Simulation summary

With r2SCAN, we obtain for amorphous In-Ga-Zn-O (In:Ga:Zn = 1:4:1) (remark: a learned potential made the glass) a fraction of Zn with CN = 3 of 1 %, a fraction of Zn with CN = 4 of 67 % and a fraction of Zn with CN = 5 of 32 %.